crystal & symmetry & case & method & remark & result \\
\hline
Q³ α-cristobalite SiO$_{2}$(101) surface (4.9 SiOH nm⁻²) & - & band of the O-H stretch of OH bonded to Hf (the 3rd highest in wavenumber of 3 such; one mode per cell) at the reacting site before the step Hf-O-H* + GaMe3 → Hf-O-GaMe2* + CH4 (earlier: HfCl4 binds at O-H and loses Cl as HCl, then H2O replaces the grafted group's Cl with OH, releasing HCl (three times)), 1.6 nm² supercell & r2SCAN+rVV10 & such values missed their lab check in r2SCAN+rVV10 & harm. freq. 3807 cm-1; anharmonic frequency (Morse estimate) 3623 cm-1; harmonic frequency with H replaced by D 2771 cm-1 \\
TiC & Fm$\bar{3}$m & Nb$_{Ti}$ & PBEsol on r2SCAN geometries & not checked against measurements & Nb impurity formation energy, referenced to bulk Nb and bulk Ti 0.22 eV \\
antipolar orthorhombic Pbca Hf$_{0.5}$Zr$_{0.5}$O$_{2}$ with a strontium cation fraction of 6.25% and a compensating oxygen-vacancy concentration of 3.12% of O sites & - & epitaxial constraint: polar phase (001), biaxial strain +2%, orientation of lowest energy for this phase, 1 SQS, Hf$_{15}$Zr$_{15}$Sr$_{2}$O$_{62}$ & LDA & not checked against measurements & ΔE vs. polar Pca21 film -38.1 meV per formula unit \\
amorphous As2Se3 & - & reaction As-Se + HCl → As-Cl + H-Se of one molecule with one As-Se bond, at one 2.42 Å bond picked as typical, with the attacked As bonded to 3 Se, and the leaving Se to 2 As at an angle of 100° to the bond & PBE0-D3(BJ) on r2SCAN+rVV10 geometries & the same calculation in r2SCAN+rVV10 missed its lab check on reaction energies; a learned potential made the glass & E(product) − E(empty glass) − E(free molecule) 0.18 eV \\
a Ge vacancy with added 2 H near the interface of pseudomorphic Si0.5Ge0.5 on Si(001) & - & 3.5 Å into the Si0.5Ge0.5 from interface 1 & HSE06 & one site in one model & net magnetic moment (spin only) in charge state 0 0.00 Bohr magnetons \\
adsorbed Mg2 cluster on the basal plane of monolayer 1T-SnS$_{2}$ & - & lowest-energy motif found, surface reactions not excluded & r2SCAN+rVV10 & it reacts with the surface, and a lower structure may well be missing & minimum Mg–Mg distance within the cluster 3.63 Å; distance to the nearest surface S atom 2.37 Å; Σq_Bader over the cluster atoms 3.31 e; Hirshfeld-partitioned net spin moment on the supported cluster 0.0 Bohr magnetons; adhesion energy from a single-point free-cluster reference at the supported geometry (positive if bound) 4.97 eV \\
gas-phase oxygen atom transfer (OAT) reaction of Pt(CH$_{3}$)$_{2}$(CO)$_{2}$ with N$_{2}$O forming PtO(CH$_{3}$)$_{2}$(CO)$_{2}$ and N$_{2}$ & - & - & ωB97M-V//ωB97X-D3(BJ) & - & Eckart tunneling coefficient of the highest-lying transition state at 100 °C 1.2; Eckart tunneling coefficient of the highest-lying transition state at 200 °C 1.1; Eckart tunneling coefficient of the highest-lying transition state at 300 °C 1.1; Eckart tunneling coefficient of the highest-lying transition state at 400 °C 1.1 \\
perovskite CaTiO$_{3}$ with 1 substitutional In_Ti and 1 interstitial H in 8 formula units & - & zero-stress geometry in P1, lowest-energy atomic arrangement found, axes chosen so that a$_{pc}$ ≤ b$_{pc}$ ≤ c$_{pc}$ & PBEsol & not checked against measurements & unit-cell edge length a 3.828 Å; b-axis length 3.850 Å; c 3.864 Å; formula-unit volume 56.93 Å3; mean angle subtended at a shared anion by adjacent octahedral cations 150.8 deg; maximum deviation of the cell angles from 90° 1.7 deg \\
reaction Ru(C2H5)Cp(CO)2* → Ru(C2H4)Cp(CO)2* + H* on Ru(10-11) & - & - & r2SCAN+rVV10//rev-vdW-DF2 & this method puts whole depositions too far uphill; a ligand is bound by another atom than usual; an adsorbate's ring lies on the surface, and has nearly left its metal & Δ$_{r}$E for separately adsorbed species -1.82 eV \\
(01$\bar{1}$2) surface of α-AlF$_{3}$ at its pentacoordinate site & - & ligand transfer F* + HCl → Cl* + HF, which hands Cl to a top Al atom (originally bonded to 5 F), surface unit cell of 1.92 nm² & RPBE//r2SCAN+rVV10 & not checked against measurements & E(most strongly bound state found) − E(separated reactants) -0.50 eV \\
clean NiO(100) & - & reaction NiCl2* + TMEDA(g) → NiCl2(TMEDA)* (TMEDA = tetramethylethylenediamine) at a top Ni atom (originally bonded to 5 O), surface unit cell of 1.38 nm² & rev-vdW-DF2//r2SCAN+rVV10 & not checked against measurements; its electronic state is in doubt & reaction energy of the ligand uptake step -1.63 eV \\
amorphous MgSiO3 & - & reaction Mg-O + H2 → Mg-H + H-O of one molecule with one Mg-O bond, at one 2.01 Å bond picked for a low transition state, with the attacked Mg bonded to 4 O, and the leaving O to 1 Si and 3 Mg at angles of 88°, 91° and 122° to the bond, at the transition state & r2SCAN+rVV10 & a learned potential made the glass; other bonds change too; a higher saddle may lie on the way & net charge on the attacked Mg by Bader partitioning 1.68 e; net Bader charge on the departing O -1.51 e; partial charge (Bader) on the attacking H of the molecule -0.76 e; net Bader charge on the transferring H 0.63 e \\